Simulation summary

Task: estimate the PBEsol result for a single Ti adatom at an A step (with a square microfacet) of Rh(111).
Answer: nearest-neighbour distance to Rh at the foot of the step 2.38 Å, adatom Bader charge at the step's foot 1.26 e and unsigned Hirshfeld atomic spin moment at the foot of the step 0.00 μ_B